Simulation summary

Formula	System	Method	Remark	Result
amorphous HfO2 network	one N2 molecule, at the bottleneck of one simulation cell, within a ring of 4 Hf and 4 O, centered 1.88 Å from the nearest atom of the unperturbed glass, shortest contact N···O 2.24 Å	r²SCAN on r²SCAN+rVV10 geometries	not checked against measurements; a learned potential made the glass; bonds of the glass change; for the intact gas, which may also react with the glass; a lower path may be missing	barrier to permeation (highest point of the easiest path through the glass, relative to the free gas) 4.44 eV; barrier to diffusion (highest point of the easiest path through the glass, relative to the lowest site) 2.71 eV
amorphous SiO2 with one OH group to six Si (modelled as Si36O75H6)	one Kr atom, at one cell's bottleneck, centred 0.87 Å from the nearest atom of the undisturbed glass, closest contact Kr to H 2.74 Å	r²SCAN on r²SCAN+rVV10 geometries	not checked against measurements; the glass is a bond-switching model	barrier to permeation (highest point of the easiest path through the glass, relative to the free gas) 1.28 eV; barrier to diffusion (highest point of the easiest path through the glass, relative to the lowest site) 1.23 eV
carbon-doped oxide (SiCOH) with one CH3 for every three Si (amorphous Si30C10O55H30 model)	one NO molecule, in the limiting constriction of one cell, whose centre lies 1.8 Å from the nearest atom of the undistorted network, shortest contact 2.44 Å for O···H	rev-vdW-DF2 on r²SCAN+rVV10 geometries	not checked against measurements; the glass is a bond-switching model; the search can miss sites where the gas takes an electron or reacts; the top is approximate, as no saddle converged	barrier to permeation (highest point of the easiest path through the glass, relative to the free gas) 0.01 eV; barrier to diffusion (highest point of the easiest path through the glass, relative to the lowest site) 0.28 eV
amorphous ZrO2	one Ar atom, at one cell's bottleneck, in a ring of 5 Zr and 5 O atoms, centred 1.74 Å from the nearest atom of the undisturbed glass, closest contact Ar to O 2.36 Å	r²SCAN on r²SCAN+rVV10 geometries	not checked against measurements; a learned potential made the glass; bonds of the glass change; a lower path may be missing	barrier to permeation (highest point of the easiest path through the glass, relative to the free gas) 6.19 eV; barrier to diffusion (highest point of the easiest path through the glass, relative to the lowest site) 4.60 eV
densified amorphous SiO2	one Kr atom, at one cell's bottleneck, in a ring of 9 Si and 9 O atoms, centred 1.43 Å from the nearest atom of the undisturbed glass, closest contact Kr to O 2.59 Å	rev-vdW-DF2 on r²SCAN+rVV10 geometries	not checked against measurements; the glass is a bond-switching model	barrier to permeation (highest point of the easiest path through the glass, relative to the free gas) 3.85 eV; barrier to diffusion (highest point of the easiest path through the glass, relative to the lowest site) 3.17 eV
Si32P4O74 model of phosphosilicate glass with one phosphorus atom per eight silicon atoms	one HCl molecule, at the bottleneck of one simulation cell, within a ring of 8 Si and 8 O, centered 1.66 Å from the nearest atom of the unperturbed glass, shortest contact H···O 1.91 Å	rev-vdW-DF2 on r²SCAN+rVV10 geometries	not checked against measurements; the glass is a bond-switching model; for the intact gas, which may also react with the glass	barrier to permeation (highest point of the easiest path through the glass, relative to the free gas) 1.26 eV; barrier to diffusion (highest point of the easiest path through the glass, relative to the lowest site) 1.64 eV
amorphous fluorinated silicon oxide (SiOF) with 7 at.% fluorine (simulation cell Si36F8O68)	one Ne atom	r²SCAN on r²SCAN+rVV10 geometries	not checked against measurements; the glass is a bond-switching model; in some cells the top is approximate, as no saddle converged	barrier to permeation (highest point of the easiest path through the glass, relative to the free gas, median over 5 cells) 0.26 eV; barrier to diffusion (highest point of the easiest path through the glass, relative to the lowest site, median over 5 cells) 0.33 eV
amorphous TiO2 network	one H2O molecule, in the limiting constriction of one cell, whose centre lies 1.59 Å from the nearest atom of the undistorted network, shortest contact 1.38 Å for H···O	rev-vdW-DF2 on r²SCAN+rVV10 geometries	not checked against measurements; a learned potential made the glass; bonds of the glass change; for the intact gas, which may also react with the glass; the gas reacts beyond the saddle; a lower path may be missing	barrier to permeation (highest point of the easiest path through the glass, relative to the free gas) 2.24 eV; barrier to diffusion (highest point of the easiest path through the glass, relative to the lowest site) 3.05 eV